Q: What does r²SCAN give for PtPd6IrCo2 (P4/mmm)?
A: The bulk elastic modulus is 205 GPa.

Q: What does rev-vdW-DF2 give for Nb3Se2 (I4/mmm)?
A: The net spin moment is 0.00 μB/atom.

Q: What does r2SCAN+rVV10 give for Sc2NCl2 (R-3m) (remark: the magnetic order is undecided)?
A: The maximum atomic magnetic moment μ_max is 0.09 μB, the magnetisation μ_0M is 0.06 T, the abs((N_↑ − N_↓)/(N_↑ + N_↓)) at E_F is 28 % and the energy gain of the FM state over the most stable alternative spin configuration is 2 meV per magnetic atom.

Task: estimate the r²SCAN result for V3Zr2ScN3 (P4/nmm).
Answer: mass density 6.15 g cm⁻³, energy above the convex hull of competing phases 2 meV per atom, atomisation energy per atom 6.25 eV/atom and electronic density of states at the Fermi level N(E_F) 0.38 per eV per atom

Q: What does r²SCAN give for the SnZn3Ni4(001) surface (C2/m) (slab: large)?
A: The adsorption energy E_ads of H at the r2SCAN level is -0.34 eV, the adsorption energy E_ads of O at the r2SCAN level is 0.76 eV and the r2SCAN-calculated ΔΔE_ads(H − O) is -1.11 eV.

Q: What does r2SCAN+rVV10 give for IrBa3O6 (P2_1/c)?
A: The net spin moment is 0.00 μB/atom.

Task: estimate the r²SCAN result for Ir2Mo (P2_1/m).
Answer: mass density 18.35 g cm⁻³, energy above the convex hull of competing phases -11 meV per atom, atomisation energy per atom 6.99 eV/atom and electronic density of states at the Fermi level N(E_F) 0.51 per eV per atom

Task: estimate the PBEsol result for Zr3CeC2N2 (P2_1/m).
Answer: mass density 7.35 g cm⁻³, energy above the convex hull of competing phases 32 meV per atom and electronic density of states at the Fermi level N(E_F) 0.38 per eV per atom

Task: estimate the r²SCAN result for Rh5NaP3 (P4/nmm).
Answer: bulk elastic modulus 128 GPa

Task: estimate the r²SCAN result for ZnRbHTe (P2_1/m).
Answer: V/N 30.6 Å^3/atom

Q: What does r²SCAN give for the (110) surface of Ga32As7P24N (P-43m)?
A: The surface energy per unit area is 0.85 J/m^2.

Task: estimate the r²SCAN result for GaPtSe (Pmn2_1).
Answer: net spin moment 0.00 μB/atom

Q: What does r²SCAN give for FeTiGe2 (Pbam)?
A: The maximum atomic magnetic moment μ_max is 2.43 μB, the magnetisation μ_0M is 0.00 T, the abs((N_↑ − N_↓)/(N_↑ + N_↓)) at E_F is 0.00 % and the energy gain of the FM state over the most stable alternative spin configuration is -39 meV per magnetic atom.

Q: What does r²SCAN give for the Sc10Y2K2Ge3S12(001) surface (C2/m)?
A: The E_vac − E_F is 0.73 eV.

Task: estimate the r2SCAN+rVV10 result for Al5Mg3BiTe9 (Pm).
Answer: V/N 31.3 Å^3/atom

Task: estimate the r²SCAN result for the Al2Mg3Si3N8(001) surface (P2_1) (remark: on (001), C nearest to Mg, H to N).
Answer: CH4 dissociation barrier starting from the gas-phase molecule at the r2SCAN level 0.18 eV, E_a(CH4* dissociation, r2SCAN) 0.47 eV and r2SCAN transition-state energy for CH4 dissociation 0.18 eV

Q: What does HSE06+D3 give for InSeO5H (P2_1/c)?
A: The ΔE_f is -1.09 eV/atom.

Q: What does r²SCAN give for the Mo4Ta8AsSe23(1-20) surface (P1)?
A: The adsorption energy E_ads of H at the r2SCAN level is -0.34 eV.

Task: estimate the r²SCAN result for Rh9Y2Sr (R-3m).
Answer: net spin moment 0.00 μB/atom

Task: estimate the r²SCAN result for Zn2Be2Ni4Si (I4mm).
Answer: mass density 7.29 g cm⁻³, energy above the convex hull of competing phases 85 meV per atom, atomisation energy per atom 4.08 eV/atom and electronic density of states at the Fermi level N(E_F) 0.41 per eV per atom

Q: What does r2SCAN, averaged at 300 K, over all directions give for magnesium dicarbide (P4_2/mnm)?
A: The average effective mass of holes is 1.51 m₀.

Task: estimate the r²SCAN result for BeGeAsP (Cc).
Answer: mass density 4.19 g cm⁻³, energy above the convex hull of competing phases 3 meV per atom and atomisation energy per atom 3.77 eV/atom

Experiment gives In2O3 (Ia-3) a formation enthalpy of -925.27 kJ/mol, or -1.918 eV/atom (298 K).
Task: estimate the r²SCAN result for diindium trioxide (Pnma).
Answer: ΔE_f -1.63 eV/atom

Q: What does r2SCAN+rVV10 give for the Pd3ZnF8(310) surface (Cmmm)?
A: The surface energy per unit area is 0.75 J/m^2.